Simulation summary

We ran r²SCAN on CuFe2Rh3S8 in R3m (at 600 K) and found that its 50% thermal conductivity accumulation frequency at 100 nm grain size is 63 cm-1 and its 90% thermal conductivity accumulation frequency at 100 nm grain size is 126 cm-1.
When HgCd3Te4 in P-43m is calculated with r2SCAN+rVV10 and r2SCAN (remark: signs depend on the cell's orientation), the piezoelectric modulus d14 is 4.8 pC/N.
When ErFeO3 orthoferrite is calculated with r2SCAN+U, the average phonon frequency of the Er atoms is 130 cm-1, the average phonon frequency of the Fe atoms is 263 cm-1 and the average phonon frequency of the O atoms is 424 cm-1.
When electrons in Cd2ZnTe2Se in Cmc21 is calculated with HSE06 + SOC, the thermoelectric power (TEP) at 300 K with doping of 1e+18 per cubic centimetre is -216 μV/K and the thermoelectric power (TEP) at 300 K with doping of 1e+19 per cubic centimetre is -72 μV/K.